We ran DFT-r2SCAN on Ga2Be2Te4Se (space group #5) and found that its magnetization M is 0.0 μB per atom.
When CaSiF6 (calcium hexafluorosilicate) (space group #148) is calculated with DFT-HSE06, the magnetization M is 0.0 μB per atom.